amorphous antimony-tellurium-selenium (50 at.% Sb, 25 at.% Te and 25 at.% Se) was studied in r2SCAN+rVV10 (remark: a learned potential made the glass; this method failed its lab check; its conductivities tend to be low), where its Allen-Feldman thermal conductivity at 300 K equals 0.162 W/(m K) and its thermal diffusivity at 300 K equals 0.132 mm²/s.